In6As5Sb (Pm), Se substituting for As (site 4 of 5), 1 in 10
functional: r2SCAN
remark: doubtful
substitutional energy: -0.02 eV

SnSi2O6 (C2), In substituting for Sn, 1 in 4
functional: PBEsol
unit-cell parameter a: 9.289 Å
b: 4.868 Å
cell length c: 5.694 Å
mean dopant-site bond length (CN = 4): 2.024 Å
ΔV/V (per-atom volumes): 1.304 %

Ti$_{4}$Ge$_{2}$Ni$_{3}$Si$_{3}$ (C2, no. 5)
functional: MACE-MPA-0 (machine-learned potential)
E$_{form}$: -0.41 eV per atom

GeSiN$_{2}$O(001) (P2$_{1}$, no. 4), 9.6 Å film
functional: PBEsol
avg. NN distance r$_{NN}$: 1.701 Å
z$_{max}$ − z$_{min}$ of the slab's atomic positions: 7.933 Å
shortest interatomic distance: 1.661 Å

MgNi (Pm-3m, no. 221), Pt substitutional on Ni, 1 in 16
functional: PBEsol
unit-cell parameter a: 3.019 Å
mean dopant-site bond length (CN = 8): 2.649 Å
ΔV/V (per-atom volumes): 0.988 %

Si5CGe4 (R3m)
functional: r2SCAN
average DOS within approximately ±0.2 eV of the Fermi level: 0.061 states/eV per atom

FeCo(100) (Cmmm, no. 65), 9.9 Å film
functional: SevenNet-0 (machine-learned potential)
γ$_{surf}$: 2.66 J/m^2

Zr3O (P6322), neutral C interstitial, 24-atom cell
functional: LDA
average DOS within approximately ±0.4 eV of the Fermi level: 0.706 states/eV per atom

2H-barium cobaltite (P6$_{3}$/mmc, no. 194), Sr substitutional on Ba, 25% Sr
functional: LDA
remark: doubtful: the cells may differ in a second way, such as a distortion that only some of them made, so their differences needn't come from the stated change
average DOS within approximately ±0.4 eV of the Fermi level: 0.450 states/eV per atom

PtPdSi2 (P21/m), (010) surface, 5.3 Å film
functional: vdW-DF-cx
average DOS within approximately ±0.2 eV of the Fermi level: 0.390 states/eV per atom

niobium phosphide(110) (I4$_{1}$md, no. 109), 3.5 Å film
functional: WC
remark: doubtful: it includes the strain energy of another functional's geometry
γ$_{surf}$: 2.37 J/m^2

Cu$_{2}$SrO$_{3}$(100) (Pmmn, no. 59), 9.9 Å film
functional: PBE
γ$_{surf}$: 0.77 J/m^2

PtSe (P4$_{2}$/m, no. 84)
functional: LDA
remark: doubtful: it includes the strain energy of another functional's geometry
E$_{form}$: -0.27 eV per atom

L12 PdCu3 (Pm-3m), (111) surface, 6.4 Å film
functional: PW91
remark: doubtful
average DOS within approximately ±0.2 eV of the Fermi level: 0.255 states/eV per atom

NbHfCN (P-6m2, no. 187)
functional: PBE
average DOS within approximately ±0.4 eV of the Fermi level: 0.173 states/eV per atom

SnSi$_{3}$ (Fmm2, no. 42)
functional: GFN1-xTB (tight binding)
incompressibility: 76 GPa